Computed values

A pair made of O in an interstitial position and H in an interstitial position (O<sub>i</sub>–H<sub>i</sub>) in 4H-SiC (4H polytype, charge 0, spin 1/2, about C1 symmetry, nucleus: C with 4 Si at 1.87 to 1.90 Å, 4.48 Å from the atom with the most spin) was studied in PBEsol on HSE06 geometries (remark: this charge is never the stable one), where its isotropic ¹³C hyperfine coupling a equals 24.2 MHz, its axial ¹³C hyperfine coupling b (A∥ = a + 2b) equals 0.92 MHz and its net spin on the atom (in its Voronoi cell) equals 0.011 electrons.